Formula, Symmetry, System, Theory, Result
Bi3AsTe6, R3m, interstitial Zn, "the study of a defect (r2SCAN+rVV10, against HSE06's band edges)", "defect's formation energy in mid-gap, under the growth that favours it 0.67 eV; interstitial's formation energy in mid-gap, from its element -0.38 eV"
GaAlAsP, R3m, interstitial H, "the study of a defect (r2SCAN, against HSE06's band edges)", "defect's formation energy in mid-gap, under the growth that favours it 2.00 eV"
Bi3InTe6, R3m, Sb on Te's site, "the study of a defect (r2SCAN+rVV10, against HSE06's band edges)", "defect's formation energy in mid-gap, under the growth that favours it 0.64 eV"
monoclinic WYN₃, "C2/c, monoclinic", W-site Ta (Ta_{W}), "the study of a defect (r2SCAN, against HSE06's band edges)", "defect's formation energy in mid-gap, under the growth that favours it 1.12 eV"
dolomite-type SrSnB₂O₆, -, Te interstitial (Teᵢ), "the study of a defect (r2SCAN, against HSE06's band edges)", "defect's formation energy in mid-gap, under the growth that favours it 5.98 eV; interstitial's formation energy in mid-gap, from its element 5.98 eV"
Cd4SeS3, Pmn21, interstitial N, "the study of a defect (r2SCAN, against HSE06's band edges)", "defect's formation energy in mid-gap, under the growth that favours it 4.05 eV; interstitial's formation energy in mid-gap, from its element 3.02 eV"
orthorhombic Si₂Se, "Cmcm, orthorhombic", Ni interstitial (Niᵢ), "the study of a defect (r2SCAN+rVV10, against HSE06's band edges)", "defect's formation energy in mid-gap, under the growth that favours it 1.63 eV; interstitial's formation energy in mid-gap, from its element 0.54 eV"
orthorhombic Ti₃Ba₄O₁₀, "Fmm2, orthorhombic", Na interstitial (Naᵢ), "the study of a defect (r2SCAN, against HSE06's band edges, with one trapped carrier's self-interaction removed)", "defect's formation energy in mid-gap, under the growth that favours it 1.00 eV; interstitial's formation energy in mid-gap, from its element 1.00 eV"
trigonal Zn₄CdTe₅, "P3m1, trigonal", Zn-site Tl (Tl_{Zn}), "the study of a defect (r2SCAN+rVV10, against HSE06's band edges)", "defect's formation energy in mid-gap, under the growth that favours it 0.85 eV"
monoclinic WY₂O₆, -, Y-site Cr (Cr_{Y}), "the study of a defect (r2SCAN, against HSE06's band edges)", "defect's formation energy in mid-gap, under the growth that favours it 1.16 eV"
rhombohedral In₄CdAs₄S, "R3m, rhombohedral", P interstitial (Pᵢ), "the study of a defect (r2SCAN+rVV10, against HSE06's band edges)", "defect's formation energy in mid-gap, under the growth that favours it 2.24 eV; interstitial's formation energy in mid-gap, from its element 2.24 eV"
tetragonal ZrSiO₄, "I4₁/amd, tetragonal", Se interstitial (Seᵢ), "the study of a defect (r2SCAN, against HSE06's band edges)", "defect's formation energy in mid-gap, under the growth that favours it 7.56 eV; interstitial's formation energy in mid-gap, from its element 7.56 eV"
cubic ZnCd₇Te₈, "F4̄3m, cubic", Cd-site Li (Li_{Cd}), "the study of a defect (r2SCAN+rVV10, against HSE06's band edges)", "defect's formation energy in mid-gap, under the growth that favours it 0.15 eV; defect's formation energy in mid-gap on its cheapest site, under the growth that favours it 0.15 eV"
CaSiP2, P41212, C on P's site, "the study of a defect (r2SCAN, against HSE06's band edges)", "defect's formation energy in mid-gap, under the growth that favours it 2.18 eV"
Mg4Nb2O9, P-3c1, interstitial Be, "the study of a defect (r2SCAN, against HSE06's band edges)", "defect's formation energy in mid-gap, under the growth that favours it -0.49 eV; interstitial's formation energy in mid-gap, from its element -2.48 eV"
hexagonal AlCa₃Na₃P₄, "P6₃mc, hexagonal", Al-site Pd (Pd_{Al}), "the study of a defect (r2SCAN, against HSE06's band edges)", "defect's formation energy in mid-gap, under the growth that favours it 1.61 eV"